Computed values

- tetragonal caesium superoxide (space group I4/mmm), -2.4% biaxial strain in the (001) plane: DFT-PBEsol lowest Γ-point phonon frequency excluding acoustic modes (imaginary reported as negative) 154.6 cm-1
- YScAl2N4 (space group P2/m), -1.5% biaxial strain in the (001) plane, other dimensions held: DFT (LDA) lowest Γ-point phonon frequency excluding acoustic modes (imaginary reported as negative) 137.2 cm-1
- GeC (space group R-3m): DFT (LDA) lowest Γ-point phonon frequency excluding acoustic modes (imaginary reported as negative) 132.8 cm-1
- Cu3Sn2V3 (space group P-6m2): MACE-MPA-0 (machine-learned potential) lowest Γ-point phonon frequency excluding acoustic modes (imaginary reported as negative) 74.92 cm-1
- Sn2Ge3Te5 (space group C2/m): MACE-MPA-0 (machine-learned potential) lowest Γ-point phonon frequency excluding acoustic modes (imaginary reported as negative) -53.58 cm-1
- HfSe8TiZr2 (space group P-4m2): DFT-PBE lowest Γ-point phonon frequency excluding acoustic modes (imaginary reported as negative) -112.8 cm-1
- In2AlAs3 (space group I-4m2), -1.2% biaxial strain in the (110) plane: PET-OMat-S (machine-learned potential) lowest Γ-point phonon frequency excluding acoustic modes (imaginary reported as negative) 50.05 cm-1
- B20 CoGe (space group P213), at 10 GPa: SevenNet-0 (machine-learned potential) lowest Γ-point phonon frequency excluding acoustic modes (imaginary reported as negative) 114.6 cm-1
- Ca2ZrSnO6 (space group P4/mmm): DFT-PBE lowest Γ-point phonon frequency excluding acoustic modes (imaginary reported as negative) -147.2 cm-1
- cubic strontium titanium trioxide, +1% uniaxial strain along [001]: DFT-r2SCAN lowest Γ-point phonon frequency excluding acoustic modes (imaginary reported as negative) -121.1 cm-1
- C3Ge9Sn4 (space group P3m1): PET-OMAD-S (machine-learned potential) lowest Γ-point phonon frequency excluding acoustic modes (imaginary reported as negative) 26.60 cm-1
- cubic perovskite barium zirconium oxide, -1.5% biaxial strain in the (001) plane: DFT-PBE lowest Γ-point phonon frequency excluding acoustic modes (imaginary reported as negative) 87.00 cm-1, mean clamped-ion dielectric constant 4.871 [experimental value: unstrained BaZrO3 (Pm-3m): electronic permittivity 4]